Computed values

Calculations on an atomically thin sheet of molybdenum telluride MoTe₂ (two layers, parallel, Te over Te) with rev-vdW-DF2 yield an E_vac − E_CBM of 4.0 eV.
With PBE+D3(BJ), we obtain for a sheet of InGaTe2 (two layers, turned 180°, Te over Te) (remark: doubtful) an E_vac − E_CBM of 4.1 eV.
Calculations on a sheet of InGaSe2 (two layers, parallel, Se over In) with DFT-HSE06 (remark: doubtful) yield an E_vac − E_CBM of 4.4 eV.
With DFT (LDA), we obtain for a sheet of WSSe (two layers, turned 180°, S over a hollow) (remark: doubtful) an E_vac − E_CBM of 3.6 eV.
With PBE+D3(BJ), we obtain for a sheet of BiSbSe2Te (two layers, turned 180°, Se over Se) an E_vac − E_CBM of 4.7 eV.
Calculations on an atomically thin sheet of tin oxide SnO₂ (two layers, turned 180°, O over Sn) with HSEsol (remark: doubtful) yield an E_vac − E_CBM of 5.8 eV.
Calculations on an atomically thin sheet of BN (two layers, parallel, N over N) with DFT-HSE06 (remark: doubtful: the step to a band edge, which was taken from another method's bands, may not hold here) yield an E_vac − E_CBM of 1.0 eV.
Calculations on an atomically thin sheet of Cr₂Se₂Te with r²SCAN+rVV10 (remark: doubtful) yield an E_vac − E_CBM of 5.3 eV.
Calculations on an atomically thin sheet of tungsten telluride WTe₂ (two layers, turned 180°, Te over W) with DFT-PBE yield an E_vac − E_CBM of 3.6 eV.
Calculations on an atomically thin sheet of BiSbTe₃ with PBEsol+D3(BJ) yield an E_vac − E_CBM of 4.3 eV.
Calculations on an atomically thin sheet of lead selenide PbSe (two layers, turned 180°, Pb over Pb) with DFT-r2SCAN (remark: doubtful) yield an E_vac − E_CBM of 5.8 eV.
With rev-vdW-DF2, we obtain for a sheet of GeSb2Se4 (remark: doubtful) an E_vac − E_CBM of 5.0 eV.
With PBE+D3(BJ), we obtain for an atomically thin sheet of indium telluride InTe (two layers, parallel, Te over Te) an E_vac − E_CBM of 3.9 eV.
With DFT-PBEsol, we obtain for a sheet of GeC an E_vac − E_CBM of 2.5 eV.
Calculations on an atomically thin sheet of WSeTe (two layers, turned 180°, Te over W) with PW91 (remark: doubtful) yield an E_vac − E_CBM of 4.4 eV.
Calculations on an atomically thin sheet of GeSSe with r²SCAN+D3(BJ) (remark: doubtful) yield an E_vac − E_CBM of 5.9 eV.
Calculations on a sheet of Bi2S3 (two layers, parallel, S over Bi) with HSE06@PBE yield an E_vac − E_CBM of 5.1 eV.
With DFT (LDA), we obtain for an atomically thin sheet of GeBi₂Te₄ (two layers, parallel, Te over Te) an E_vac − E_CBM of 4.5 eV.
Calculations on an atomically thin sheet of indium gallium sulfide InGaS₂ (two layers, turned 180°, S over S) with HSE06@PBE (remark: doubtful) yield an E_vac − E_CBM of 4.6 eV.
Calculations on an atomically thin sheet of InGaSSe (two layers, turned 180°, S over Se) with PBE+D3(BJ) (remark: doubtful) yield an E_vac − E_CBM of 4.0 eV.
Calculations on an atomically thin sheet of SnSSe (two layers, parallel, Se over Sn) with DFT (LDA) (remark: doubtful) yield an E_vac − E_CBM of 5.9 eV.
With HSEsol, we obtain for an atomically thin sheet of gallium selenide GaSe an E_vac − E_CBM of 3.5 eV.
With HSEsol, we obtain for an atomically thin sheet of SbGaSe₂S (two layers, parallel, Se over S) (remark: doubtful) an E_vac − E_CBM of 4.7 eV.
Calculations on an atomically thin sheet of Ga₂SeS with rSCAN (remark: doubtful) yield an E_vac − E_CBM of 3.6 eV.
Calculations on an atomically thin sheet of Hf₂N₂IBr (two layers, turned 180°, I over N) with AM05 (remark: doubtful) yield an E_vac − E_CBM of 4.8 eV.
Calculations on an atomically thin sheet of Cd₂AsI with PBE+D3(BJ) (remark: doubtful) yield an E_vac − E_CBM of 3.8 eV.
Calculations on a sheet of Bi2Te3 (two layers, parallel, Te over Te) with PBE+D3(BJ) yield an E_vac − E_CBM of 4.3 eV.
With PBE+D3(BJ), we obtain for an atomically thin sheet of indium gallium oxide InGaO₂ (two layers, parallel, O over O) (remark: doubtful: the smearing may have much effect on the result) an E_vac − E_CBM of 7.2 eV.
Calculations on a sheet of GaS (two layers, turned 180°, S over a hollow) with HSE06+D3(BJ) yield an E_vac − E_CBM of 3.6 eV.
Calculations on a sheet of CdInAlS4 (two layers, parallel, S over S) with DFT (LDA) (remark: doubtful) yield an E_vac − E_CBM of 4.4 eV.
With rev-vdW-DF2, we obtain for a sheet of Ga2TeSe (two layers, parallel, Te over Ga) (remark: doubtful) an E_vac − E_CBM of 4.9 eV.
With revPBE, we obtain for an atomically thin sheet of MoSeTe (two layers, turned 180°, Te over Se) (remark: doubtful) an E_vac − E_CBM of 4.7 eV.